vapor-phase ligand metathesis of GeH₂(CH₃)₂ with Al(CH₃)₃ giving GeH(CH₃)₃ and AlH(CH₃)₂ by ωB97X-D3(BJ) → r(Ge–H) of the reacting bond in the first reactant 1.54 Å, Mayer bond order (MBO) of the reactive Ge–H bond in the first reactant 0.95, Ge partial charge in the first reactant (Hirshfeld scheme) 0.32 e, d(Al–C) of the reacting bond in the second reactant 1.96 Å, BO_Mayer(Al–C) of the reacting bond in reactant 2 1.05, Hirshfeld partial charge on the Al atom of the second reactant 0.59 e
second transition state in the aqueous oxidation of the Ge-H bond of Ge(GeH3)F2-H (a cluster model of germanium) by peracetic acid, 3 further explicit waters, etchant at 1 mol/L, multistep oxidation; at this point: H-O forms, Ge-H breaks, O-O breaks and H transfer by B3LYP-D4/C-PCM → distance between the central Ge and the leaving H 1.651 Å, imag. freq. (abs. value) 768 cm^-1
vapor-phase ligand metathesis of GeH₃Cl with AlH₃ giving GeH₄ and AlH₂Cl by ωB97X-D3(BJ) → length of the newly formed Ge–H bond in the first product 1.53 Å, Ge–H Mayer bond order in the first product (new bond) 0.96, Hirshfeld partial charge on the Ge atom of the first product 0.24 e, Al-Cl bond length in the second product (bond formed by the reaction) 2.10 Å, Mayer bond order of the new Al-Cl bond in the second product 1.18, Hirshfeld charge on Al in the second product 0.52 e